Relaxed structures from a DFT study of a regular O atom (as a self-trapping site) near the interface of amorphous HfO2 on amorphous InGaZn4O7

They can include metastable forms and reference structures, such as a clean host or a free molecule. Learned potentials proposed many of the starting structures, and made any amorphous part.

A periodic cell (Ga22Hf80In22O314Zn88, charge +1, net moment 1 μB), relaxed in HSE06:
526
Lattice="11 11 0 -11 11 0 0 0 26.5684" pbc="T T T"
O -6.604 8.621 0.11
O 4.397 8.621 0.102
O -0.051 7.112 0.543
O -0.05 18.121 0.538
O 2.952 6.484 0.634
O 2.949 17.491 0.643
In 1.478 2.514 0.838
O -4.218 8.976 0.895
O 6.789 8.976 0.883
O -1.28 9.497 0.881
In 1.473 13.516 0.853
O -1.273 20.504 0.854
Zn 0.162 10.79 1.05
Zn 0.18 21.788 1.036
Zn -3.658 7.105 1.102
Zn -3.657 18.103 1.09
O -4.832 5.548 1.312
O -4.829 16.546 1.307
Zn -8.139 8.388 1.397
Zn 2.86 8.384 1.382
Zn -5.107 12.798 1.418
Zn 5.902 12.797 1.414
O 1.303 4.478 1.459
O -9.14 9.969 1.54
O 1.865 9.974 1.492
In 7.998 10.519 1.538
O -5.846 10.985 1.501
O 5.16 10.984 1.495
O 1.304 15.48 1.468
In -3.008 10.516 1.555
Zn 4.412 6.014 1.937
Zn 4.413 17.022 1.946
O -0.127 1.589 2.005
O -0.133 12.586 2.02
Zn -0.823 7.916 2.184
Zn -7.678 11.076 2.182
Zn 3.324 11.073 2.168
Zn -0.825 18.923 2.173
O -3.186 12.434 2.28
O 7.824 12.436 2.265
Zn -5.448 9.174 2.472
Zn 5.556 9.179 2.458
O -8.376 12.88 2.475
O 2.624 12.873 2.48
O -5.616 14.24 2.581
O 5.392 14.231 2.587
Ga -1.692 2.361 2.748
O -2.11 4.12 2.686
Zn -4.089 4.369 2.7
O -2.112 15.115 2.69
Zn -4.091 15.369 2.699
O -2.567 7.237 2.781
O -6.745 7.829 2.83
O 4.259 7.831 2.811
Ga -1.699 13.356 2.762
O -2.566 18.236 2.771
Zn 1.476 5.175 3.215
Zn 1.48 16.18 3.219
O 3.456 5.458 3.618
O -3.94 9.958 3.566
O 7.062 9.962 3.554
O 3.459 16.452 3.62
Zn 0.987 1.851 3.719
O 0.114 6.497 3.668
Zn 0.986 12.853 3.725
In -7.267 14.224 3.74
In 3.736 14.22 3.738
O 0.112 17.499 3.665
O -0.723 9.156 3.928
O -0.734 20.16 3.916
O -7.01 10.574 4.024
O 3.991 10.566 4.012
In -1.96 5.694 4.126
In -1.961 16.695 4.12
O 1.73 3.537 4.443
Zn -2.785 8.647 4.401
Zn 8.205 8.643 4.382
Zn -5.212 11.222 4.397
Zn 5.787 11.216 4.397
O 1.732 14.538 4.44
O -1.037 1.874 4.486
Ga 3.698 7.127 4.498
O -1.04 12.869 4.497
Ga 3.685 18.114 4.519
O -3.918 4.875 4.623
O 2.21 8.334 4.617
O -3.92 15.878 4.621
O 2.203 19.335 4.614
Zn -0.856 10.93 4.719
Zn 10.132 10.935 4.705
Ga 0.416 7.931 4.788
Ga 0.408 18.94 4.778
O -5.989 13.08 5.04
O 5.009 13.075 5.043
O -9.725 11.301 5.107
O 1.284 11.305 5.104
Ga -8.263 10.031 5.183
Ga 2.742 10.033 5.182
Zn -4.644 14.371 5.5
Zn 6.352 14.369 5.499
O -2.727 7.183 5.671
O -5.944 7.403 5.691
O 5.055 7.408 5.684
O -2.733 18.188 5.661
Zn 1.017 4.648 5.944
O -0.979 4.939 5.863
Zn 1.021 15.66 5.933
O -0.979 15.945 5.86
Zn -1.448 3.042 6.09
Zn -4.48 6.146 6.081
O -2.086 10.436 6.124
O 8.913 10.454 6.124
Zn -1.444 14.047 6.094
Zn -4.486 17.146 6.079
O 2.28 6.024 6.417
O -4.982 10.86 6.386
O 6.021 10.858 6.387
O 2.301 17.037 6.385
O 0.057 7.921 6.582
O 0.054 18.93 6.573
Ga 1.181 1.324 6.671
Ga 1.19 12.335 6.665
O -3.238 13.426 6.746
Zn -5.634 8.993 6.76
Zn 5.353 8.995 6.766
Zn -6.337 12.308 6.771
Zn 4.669 12.302 6.776
O 7.761 13.427 6.751
O -7.677 9.529 6.888
O 3.33 9.551 6.889
Ga -3.311 11.517 6.944
O 0.44 13.966 6.937
O -5.643 15.522 6.905
O 5.363 15.523 6.906
O 0.429 2.954 6.951
Ga 7.685 11.519 6.958
In -1.539 6.546 7.324
In -1.549 17.553 7.313
Zn -0.836 20.561 7.347
Zn -0.826 9.554 7.363
O -8.149 12.135 7.424
O 2.854 12.151 7.431
Zn 3.688 5.267 7.509
Zn 3.696 16.277 7.501
Zn 1.927 7.567 7.628
Zn 1.941 18.583 7.6
O 0.16 11.248 7.738
O 0.156 0.245 7.758
O -3.358 5.517 8.005
O -3.371 16.527 8.001
O -4.641 8.337 8.36
O 6.329 8.34 8.371
In -4.418 14.659 8.43
In 6.587 14.658 8.429
Ga -8.329 10.432 8.472
Ga 2.666 10.445 8.475
O -5.753 13.021 8.509
O 5.254 13.021 8.511
Zn 0.643 3.865 8.745
Zn 0.645 14.882 8.727
O -0.327 16.57 8.736
O -1.623 19.388 8.741
O -0.337 5.543 8.753
O -1.601 8.379 8.759
O -3.287 11.257 8.753
O 7.713 11.258 8.767
O 2.606 4.117 8.938
O 3.504 6.869 8.907
O 1.494 9.045 8.864
O 2.608 15.129 8.936
O 3.515 17.872 8.89
O 1.495 20.035 8.864
Zn -7.673 13.332 9.224
Zn 3.326 13.339 9.215
Ga 0.279 0.894 9.482
Zn -6.351 8.339 9.452
Zn 4.617 8.35 9.482
Ga 0.259 11.905 9.462
In -4.241 6.448 9.621
O -6.773 10.238 9.581
O 4.202 10.251 9.607
Zn -5.219 11.514 9.576
Zn 5.749 11.532 9.623
In -4.277 17.449 9.617
In -3.28 9.335 9.803
In 7.683 9.332 9.798
O 2.056 11.75 9.85
O -0.299 13.576 9.825
O -0.245 2.562 9.895
O -8.921 11.733 9.85
O -5.644 15.88 10.048
O 5.374 15.89 10.049
In -0.092 19.906 10.249
In -0.06 8.92 10.29
O 10.157 10.845 10.43
O -0.874 10.854 10.396
Zn -2.731 12.353 10.441
Zn 8.265 12.358 10.444
O -3.629 14.114 10.409
O 7.381 14.119 10.412
In 3.307 5.47 10.475
Ga -0.722 5.894 10.488
In 3.331 16.485 10.467
Ga -0.742 16.903 10.466
O -2.566 6.1 10.909
O -4.919 7.98 10.858
O 6.05 7.973 10.87
O -2.585 17.106 10.885
O 0.521 7.107 11.076
O -4.08 10.977 11.092
O 6.919 10.984 11.107
O -6.938 13.088 11.066
O 4.076 13.097 11.053
O 0.487 18.122 11.088
Zn -5.428 14.33 11.367
Zn 5.583 14.344 11.371
O -2.066 8.851 11.497
In -7.593 10.982 11.508
In 3.327 10.984 11.538
O -2.094 19.845 11.48
Zn -2.588 15.261 11.649
Zn -2.567 4.247 11.658
O -0.587 15.551 11.723
O -0.567 4.532 11.752
Zn -0.227 13.627 11.781
Zn -0.21 2.597 11.857
O -9.323 9.791 11.908
O 1.6 9.804 11.942
O 2.294 4.556 12.106
O 3.704 6.877 12.111
O 2.297 15.627 12.1
O 3.726 17.903 12.09
Zn 2.063 18.925 12.116
Zn 2.053 7.953 12.161
Zn -1.583 10.607 12.242
Zn 9.348 10.595 12.233
O -1.91 12.598 12.303
O 9.087 12.594 12.316
Zn 2.756 13.688 12.406
Ga -5.822 7.962 12.544
Zn -8.243 13.636 12.484
Zn -2.722 18.365 12.543
Zn -2.705 7.377 12.561
Ga 5.158 7.947 12.577
O -6.263 9.745 12.588
O 4.705 9.734 12.57
Zn -4.612 10.791 12.948
Zn 6.343 10.803 12.948
O 1.037 12.841 12.981
Zn 0.565 5.458 13.09
Zn 0.549 16.481 13.07
O 0.991 1.772 13.167
O -5.861 15.005 13.17
O 5.158 15.021 13.176
O 6.523 7.022 13.44
O -4.485 7.05 13.454
Zn -9.954 10.777 13.513
O 3.761 11.95 13.463
O -7.258 11.957 13.461
O -2.805 4.101 13.586
Zn 3.503 5.147 13.587
O -2.827 15.107 13.578
Zn 3.492 16.12 13.64
Zn 1.034 10.877 13.694
O 1.376 7.142 13.776
O -4.447 12.62 13.791
O 6.564 12.624 13.815
O 1.381 18.195 13.777
O -1.457 6.655 13.899
O -0.801 9.983 13.887
Ga -2.719 13.276 13.869
Ga 8.293 13.274 13.898
O -1.448 17.669 13.879
O -0.796 21 13.868
Zn -4.504 5.09 14.001
Zn -4.528 16.073 14.028
Zn -0.271 8.128 14.343
O -3.824 9.601 14.296
O 7.168 9.602 14.276
Zn -0.287 19.143 14.342
O 2.965 14.217 14.404
O 2.951 3.192 14.471
Zn -6.955 10.319 14.643
Zn 4.072 10.289 14.619
O -0.057 15.292 14.634
O -0.033 4.286 14.685
O 4.521 8.258 14.736
Hf -6.166 13.268 14.692
Hf 4.82 13.257 14.689
O -6.542 8.3 14.758
O 2.175 9.758 14.895
O -8.925 9.932 14.973
Hf 1.143 13.711 14.989
Hf 1.14 2.74 15.095
O -1.687 12.543 15.197
O 9.362 12.529 15.205
Hf -1.716 16.266 15.347
Hf -1.726 5.262 15.37
O 3.153 5.822 15.381
Hf 2.566 7.76 15.406
Hf -2.252 10.341 15.388
Hf 8.728 10.354 15.365
Hf 2.573 18.751 15.399
Hf -4.48 7.873 15.536
Hf 6.498 7.864 15.523
O 3.078 16.812 15.452
O -3.724 5.907 15.628
O 0.972 11.884 15.612
O -3.718 16.926 15.637
O -6.237 11.738 16.04
O 4.768 11.719 16.038
O -5.824 14.823 16.005
O 5.099 14.808 16.037
O -2.531 8.358 16.122
O -2.525 19.373 16.099
O -2.8 3.751 16.247
O 0.643 7.947 16.161
O -2.786 14.781 16.248
O 0.641 19.031 16.17
O 0.982 1.207 16.379
O -3.465 11.486 16.546
O 7.524 11.491 16.528
O -0.749 10.003 16.631
O -0.763 21.038 16.612
O 1.832 14.342 16.807
O 1.867 3.537 16.851
Hf -9.743 10.209 16.913
Hf 1.307 10.303 16.88
O -5.62 6.594 17.004
O 5.341 6.561 17.008
O -5.126 9.128 17.005
O 5.889 9.111 17.019
Hf 3.466 4.764 17.087
O -1.193 6.035 17.145
Hf 3.382 15.663 17.138
O -1.159 17.052 17.119
O -8.112 8.784 17.183
O 2.901 8.797 17.184
Hf -2.262 13.08 17.237
Hf 8.713 13.057 17.266
Hf -4.402 4.723 17.386
Hf -4.375 15.724 17.389
Hf -0.891 8.043 17.482
Hf -0.946 19.047 17.462
Hf -5.145 11.094 17.673
Hf 5.84 11.093 17.675
O -0.737 3.527 18.063
O 1.949 11.721 18.085
O -0.75 14.527 18.07
Hf -6.52 7.944 18.18
Hf 4.471 7.952 18.184
O -8.882 11.62 18.223
O -0.862 1.045 18.349
O 2.982 6.267 18.333
O -0.839 12.043 18.295
O -3.745 13.887 18.34
O 7.24 13.892 18.349
O 2.984 17.252 18.336
Hf 0.889 2.359 18.406
Hf 0.909 13.322 18.516
O -6.103 15.269 18.488
O 4.879 15.279 18.497
O 0.337 9.4 18.648
O 0.317 20.392 18.643
O -3.303 16.851 18.744
O -3.328 5.83 18.751
O -2.25 8.677 18.92
O -2.264 19.684 18.912
O -6.257 9.892 18.964
O 4.729 9.898 18.962
O -3.498 11.314 19.003
O 7.504 11.343 18.99
Hf -1.453 5.132 19.201
O -5.907 12.5 19.207
O 5.081 12.499 19.209
O 2.32 14.82 19.203
Hf -1.442 16.104 19.207
O 2.288 3.786 19.272
O 0.279 6.855 19.32
O 0.306 17.88 19.357
Hf -1.642 10.617 19.573
Hf 9.34 10.623 19.593
O -5.375 7.441 19.83
O 5.625 7.433 19.826
Hf 1.832 5.671 20.092
Hf -6.831 14.24 20.077
Hf 4.179 14.235 20.088
Hf 1.847 16.684 20.097
Hf -3.345 7.7 20.295
Hf 7.652 7.684 20.289
Hf -3.799 13 20.327
O 0.635 1.987 20.443
O -2.339 3.635 20.374
Hf 1.063 8.775 20.382
Hf 7.201 13.006 20.352
O -2.353 14.651 20.387
Hf 1.054 19.755 20.385
O -8.625 10.346 20.47
O 0.63 13.009 20.516
O 2.733 7.575 20.639
O 2.387 10.316 20.571
Hf -6.64 10.979 20.552
Hf 4.343 10.978 20.557
O 2.74 18.584 20.647
O -0.06 4.683 20.727
O -0.053 15.678 20.73
O -2.017 12.136 20.84
O -2.023 6.408 20.927
O 8.974 12.127 20.877
O -2.016 17.41 20.932
O -0.132 21.337 21.048
O -0.13 10.347 21.055
O -5.117 14.421 21.104
O 5.883 14.436 21.104
O 3.572 5.016 21.186
O -7.662 12.666 21.176
O 3.325 12.673 21.181
O 3.558 15.995 21.192
O -2.651 9.522 21.281
O 8.336 9.516 21.277
O -4.839 11.519 21.421
O 6.15 11.514 21.419
Hf -0.945 2.741 21.53
Hf -0.987 13.741 21.572
Hf -6.313 7.397 21.672
Hf 4.68 7.376 21.663
Hf -9.423 11.726 21.799
Hf 1.572 11.721 21.84
O 4.702 9.442 21.881
O -6.303 9.457 21.891
O -0.053 7.986 22.061
O 6.701 7.982 22.148
O -0.057 18.991 22.066
O -4.297 7.999 22.153
O 1.392 5.939 22.308
O 1.393 16.946 22.314
Hf -0.791 5.893 22.468
Hf -0.786 16.897 22.471
O -5.259 5.901 22.636
O 5.737 5.888 22.643
Hf -4.411 10.048 22.716
Hf 6.575 10.035 22.711
O -3.162 13.533 22.654
O 7.791 13.526 22.654
Hf -1.119 9.86 22.849
Hf 9.861 9.861 22.833
O -0.146 1.173 22.909
O 1.725 3.268 22.943
O -9.325 9.722 22.946
O -0.163 12.169 22.94
O 1.613 9.727 23.004
O 1.731 14.268 22.977
Hf -4.467 15.072 22.962
Hf 6.526 15.082 22.975
Hf 2.949 4.688 23.132
Hf 2.948 15.694 23.144
O -0.713 3.938 23.173
O -0.707 14.949 23.195
O -2.73 5.495 23.431
O 3.556 7.277 23.353
O -2.732 16.492 23.426
O 3.556 18.265 23.355
Hf 1.529 7.711 23.455
O 8.27 10.883 23.548
Hf 1.53 18.721 23.452
O -2.72 10.887 23.553
O -6.387 14.491 23.623
O 4.612 14.497 23.634
O -8.638 12.007 23.75
O -2.167 8.271 23.782
O 2.353 11.998 23.779
O -2.176 19.275 23.779
Hf -3.893 7.086 24.092
Hf -3.896 18.078 24.088
O -5.272 11.598 24.22
O 5.717 11.59 24.221
Hf 0.538 2.473 24.47
O -0.046 6.724 24.469
O -4.948 8.897 24.49
O 6.047 8.889 24.485
Hf 0.536 13.474 24.493
O -0.046 17.727 24.467
Hf -3.247 12.511 24.641
Hf 7.745 12.514 24.626
O -0.226 9.672 24.74
O -0.194 20.651 24.688
Hf -6.942 12.89 24.84
Zn -1.863 4.134 24.88
O 2.453 5.68 24.851
Hf -9.151 10.446 24.95
Hf 4.05 12.891 24.85
Zn -1.867 15.142 24.89
O 2.451 16.683 24.864
Hf 1.834 10.438 24.994
O -3.824 14.578 24.953
O 7.182 14.583 24.96
O -1.46 2.095 25.07
O -1.463 13.106 25.097
O -5.406 6.123 25.244
O 5.596 6.122 25.248
O 2.145 8.417 25.27
O 2.159 19.431 25.258
Hf -7.096 7.165 25.458
Hf 3.907 7.164 25.451
O 2.391 2.904 25.58
Hf -1.151 8.098 25.642
O 2.392 13.905 25.6
Hf -1.149 19.101 25.63
O -0.016 4.107 25.72
O -7.34 11.027 25.73
O 3.659 11.031 25.744
O -0.019 15.111 25.736
O -2.813 7.005 25.903
O -2.802 17.996 25.895
O 0.824 0.873 26.024
Hf -5.442 10.19 26.05
Hf 5.558 10.193 26.041
O 0.814 11.885 26.046
O -3.717 11.389 26.3
O 7.281 11.392 26.289
Zn -5.093 15.402 26.251
Zn 5.909 15.406 26.255
Hf 1.088 5.639 26.394
O -5.893 13.604 26.362
O 5.112 13.605 26.363
Hf 1.087 16.64 26.403
